formula  system  method  remark  Ga 1s binding energy shift in the initial-state approximation, relative to the Ga mean in the pristine film [eV]  defect-induced initial-state shift in the Ga 1s binding energy of the same atom [eV]
amorphous gallium-zinc oxide (2:1 Ga:Zn)  Ga atom (bonded to 4 O; 2.64 Å from the defect) at interstitial H (charge +1; as a hydroxyl; nearest metals Ga at 2.4 Å, Ga at 2.4 Å, Ga at 2.6 Å, Ga at 2.9 Å and Ga at 2.9 Å)  r2SCAN  not checked against measurements; a learned potential made the glass; includes a lasting rearrangement of the glass; without the cell's charged background, about 0.2 eV higher per unit of positive charge; with the core hole its sign may differ  -0.01  -0.17
amorphous In-Ga-Zn-O (In:Ga:Zn = 2:3:1)  Ga atom (bonded to 4 O; 3.82 Å from the defect) at an O vacancy holding one H (charge +1; as H on metal; the missing O was bonded to 1 In and 2 Ga; nearest metals Ga at 1.8 Å, In at 1.9 Å, Ga at 2.8 Å, Ga at 3.3 Å and Ga at 3.4 Å)  r2SCAN  not checked against measurements; a learned potential made the glass; without the cell's charged background, about 0.2 eV higher per unit of positive charge; with the core hole its sign may differ  -0.39  0.00
amorphous gallium-zinc oxide (5:1 Ga:Zn)  Ga atom (bonded to 4 O; 2.48 Å from the defect) at an O vacancy (charge +2; the missing O was bonded to 3 Ga and 1 Zn; nearest metals Zn at 2.3 Å, Ga at 2.4 Å, Ga at 2.5 Å, Ga at 2.6 Å and Ga at 3.2 Å)  r2SCAN  not checked against measurements; a learned potential made the glass; includes a lasting rearrangement of the glass; without the cell's charged background, about 0.2 eV higher per unit of positive charge; with the core hole its sign may differ  0.42  0.07
amorphous Ga-Zn oxide (Ga:Zn = 1:1)  Ga atom (bonded to 4 O; 3.00 Å from the defect) at interstitial H (charge -1; as a hydroxyl; nearest metals Ga at 2.4 Å, Zn at 2.5 Å, Zn at 2.5 Å, Ga at 2.8 Å and Ga at 3.0 Å)  r2SCAN  not checked against measurements; a learned potential made the glass; metals trap two of the electrons; without the cell's charged background, about 0.2 eV higher per unit of positive charge; with the core hole its sign may differ  0.57  0.15
amorphous indium-gallium oxide (1:2 In:Ga)  Ga atom (bonded to 5 O; to 4 O without the defect; 3.84 Å from the defect) at interstitial H (charge -1; as a hydroxyl; nearest metals Ga at 2.4 Å, In at 2.8 Å, Ga at 2.9 Å, Ga at 3.1 Å and Ga at 3.4 Å)  r2SCAN  not checked against measurements; a learned potential made the glass; metals trap two of the electrons, and in HSE06 such forms are almost never as stable as charge +1; without the cell's charged background, about 0.2 eV higher per unit of positive charge; with the core hole its sign may differ  0.34  0.14
amorphous gallium-zinc oxide (1:2 Ga:Zn)  Ga atom (bonded to 4 O; 3.68 Å from the defect) at an O vacancy (charge +2; the missing O was bonded to 1 Ga and 3 Zn; nearest metals Zn at 2.3 Å, Zn at 2.8 Å, Zn at 3.3 Å, Zn at 3.3 Å and Zn at 3.6 Å)  r2SCAN  not checked against measurements; a learned potential made the glass; includes a lasting rearrangement of the glass; without the cell's charged background, about 0.2 eV higher per unit of positive charge; with the core hole its sign may differ  0.30  0.02
amorphous indium-gallium oxide (1:5 In:Ga)  Ga atom (bonded to 5 O; 3.82 Å from the defect) at interstitial H (charge +1; as a hydroxyl; nearest metals Ga at 2.3 Å, Ga at 2.5 Å, In at 2.5 Å, Ga at 2.6 Å and Ga at 3.0 Å)  r2SCAN  not checked against measurements; a learned potential made the glass; without the cell's charged background, about 0.2 eV higher per unit of positive charge; with the core hole its sign may differ  -0.47  0.01
amorphous Ga2O3  Ga atom (with a share of the trapped electrons; neighbours O at 1.89, 1.91 and 2.00 Å; nearest metal Ga at 2.46 Å; 2.48 Å from the defect) at interstitial H (charge -1; as a hydroxyl; nearest metals Ga at 2.5 Å, Ga at 2.6 Å, Ga at 3.1 Å, Ga at 3.1 Å and Ga at 3.2 Å)  r2SCAN  not checked against measurements; a learned potential made the glass; metals trap two of the electrons; includes a lasting rearrangement of the glass; without the cell's charged background, about 0.2 eV higher per unit of positive charge; with the core hole its sign may differ  -0.31  -0.34